Calculated properties

CoMn in Pmmn by DFT-r2SCAN (remark: doubtful) -> mean carrier speed at the Fermi energy 2.528 10⁵ m/s